Calculated properties

formula  space group  theory  shortest Ge–Si bond length [Å]  shortest Sr–Ge bond length [Å]  shortest Sr–Si bond length [Å]
Sr2GeSi  Amm2  r2SCAN  2.56  3.27  3.27